DFT results

[r²SCAN] Li2RaBaH6 in P63/mmc: formation energy per atom = -0.58 eV/atom
[r²SCAN+rVV10] antiperovskite CSnY₃: formation energy per atom = -0.81 eV/atom
[r²SCAN+rVV10] LiAg2I3 in Imm2: formation energy per atom = -0.62 eV/atom
[r²SCAN] O₂₂Sn₈Zr₃ in #12: formation energy per atom = -2.31 eV/atom